Computed values

formula & symmetry & method & lattice constant a [Å] & lattice constant b [Å] & lattice constant c [Å] & density [g/cm³] & mean distance to the nearest neighbour [Å] & β of the conventional cell [°] \\
\hline
Al2B3Sb5 & #5 & GGA-PBE & 12.46 & 5.686 & 8.862 & 5.101 & 2.386 & 133.9 \\